Computed values

Formula & Space group & Method & ⟨V_Bader⟩(Ba) [Å3] & ⟨V_Bader⟩(Zn) [Å3] & ⟨V_Bader⟩(Si) [Å3] & ⟨V_Bader⟩(S) [Å3] \\
\hline
orthorhombic BaZnSiS4 & Fdd2 & r2SCAN+rVV10 & 26.6 & 13.5 & 5.7 & 31.0 \\